Computed values

Compound  Symmetry  Case  Theory  Remark  Result
RhYBC  #129  -  DFT-HSE06  -  DOS near EF (about ±0.4 eV) 0.316 states/eV per atom
USAs  #129  neutral native arsenic interstitial (As_{i}), simulation box of 24 atoms  rVV10  -  DOS near EF (about ±0.4 eV) 1.472 states/eV per atom; spin polarisation near the Fermi level 67.57 %; total spin moment per cell 16.01 Bohr magnetons; maximum site-projected spin moment 1.774 Bohr magnetons
CoRuMoTi3  #99  vanadium at the molybdenum position, 1 out of 4  DFT-PBEsol  -  DOS near EF (about ±0.4 eV) 0.835 states/eV per atom
Al4Cu4Mo3  #8  silver at the copper position (Ag_{Cu}) (site 4 of 4), 1 out of 12  AM05  -  DOS near EF (about ±0.4 eV) 0.534 states/eV per atom
Cu4Ag4PO5  #5  distant pair  DFT-HSE06  doubtful: the cells may be in different spin or electronic states, so their differences needn't come from the stated change  DOS near EF (about ±0.4 eV) 0.190 states/eV per atom
W3FeB3  Cmcm  -  vdW-DF2  -  DOS near EF (about ±0.4 eV) 0.522 states/eV per atom
Cr4ZrHf  #216  -  vdW-DF  -  DOS near EF (about ±0.4 eV) 0.821 states/eV per atom
NiPtNb2  #123  -  BEEF-vdW  -  DOS near EF (about ±0.4 eV) 0.765 states/eV per atom
In5GaS8  I-4  neutral H interstitial, 28-atom cell  DFT-HSE06  -  DOS near EF (about ±0.4 eV) 0.192 states/eV per atom
Cu2VZrGe4  #99  aluminum at the germanium position (Al_{Ge}) (next to 4 Cu and 4 V), 1 out of 16  DFT (LDA)  -  DOS near EF (about ±0.4 eV) 0.374 states/eV per atom
Sn2CuAu  #1  neutral tin on the copper site (Sn_{Cu}) (site 1 of 3), simulation box of 24 atoms  DFT-PBEsol  -  DOS near EF (about ±0.4 eV) 0.381 states/eV per atom
PtCo2Ni2Fe11  #1  two dopants in close proximity  DFT-PBEsol  -  DOS near EF (about ±0.4 eV) 0.929 states/eV per atom; spin polarisation near the Fermi level -32.30 %; total spin moment per cell 33.44 Bohr magnetons; maximum site-projected spin moment 2.673 Bohr magnetons
CeNi2Ge2  I4/mmm  -  DFT (LDA)  -  DOS near EF (about ±0.4 eV) 2.034 states/eV per atom; maximum site-projected spin moment 0.000 Bohr magnetons
Mo3Nb2S7Se3  #8  neutral niobium on the molybdenum site (Nb_{Mo}) (next to 3 S and 3 Se), simulation box of 45 atoms  r2SCAN+D3(BJ)  doubtful: the average over energy may be far from the value at the Fermi level itself, and can even change the other way  DOS near EF (about ±0.4 eV) 0.324 states/eV per atom
Ir4Si5  #11  cadmium at the iridium position (Cd_{Ir}) (next to 3 Ir and 7 Si), 1 out of 16  DFT-HSE06  -  DOS near EF (about ±0.4 eV) 0.112 states/eV per atom
Sc4Y2Ge3O2  #139  neutral hydrogen in an interstitial position (H_{i}), simulation box of 33 atoms  DFT-PBEsol  -  DOS near EF (about ±0.4 eV) 0.438 states/eV per atom
GaPt9Hf2  #123  neutral gallium on the platinum site (Ga_{Pt}) (site 3 of 4), simulation box of 24 atoms  DFT-r2SCAN  -  DOS near EF (about ±0.4 eV) 0.297 states/eV per atom
Al4PdPt3Sr2  #115  neutral platinum on the aluminum site (Pt_{Al}) (site 2 of 3), simulation box of 30 atoms  vdW-DF2  -  DOS near EF (about ±0.4 eV) 0.455 states/eV per atom
GaIrO4  #109  carbon at the oxygen position (C_{O}) (next to 2 Ga and 1 Ir), 6.25% C doping  DFT-PBEsol  -  DOS near EF (about ±0.4 eV) 0.366 states/eV per atom
Y3GeTe2  #12  hafnium at the yttrium position (Hf_{Y}) (site 2 of 2), 1 out of 18  DFT-r2SCAN  -  DOS near EF (about ±0.4 eV) 0.341 states/eV per atom
Ru2B3  #194  -  DFT-HSE06  -  DOS near EF (about ±0.4 eV) 0.150 states/eV per atom
Al3PAs2  #12  -  r2SCAN+D3(BJ)  -  DOS near EF (about ±0.4 eV) 0.294 states/eV per atom
Al6Cu2CoIr  #156  neutral vacancy on the cobalt sublattice (V_{Co}), simulation box of 40 atoms  DFT-r2SCAN  -  DOS near EF (about ±0.4 eV) 0.249 states/eV per atom
Y4SbAsSe2  P2/m  neutral Y interstitial, 32-atom cell  DFT-HSE06  -  DOS near EF (about ±0.4 eV) 0.350 states/eV per atom